First-principles data

Sr3CaZn8 (R3m, No. 160) by r2SCAN → nearest neighbours (Zn–Zn) 2.78 Å, nearest neighbours (Ca–Zn) 3.29 Å, nearest neighbours (Sr–Zn) 3.29 Å
LiBa2AlS4 (P21/m) by r2SCAN+rVV10 shifted to the HSE06 gap → refractive index at 589 nm (along b) 2.17, refractive index at 589 nm (nearly perpendicular to the bc plane) 2.21, refractive index at 589 nm (at 8° from c) 2.21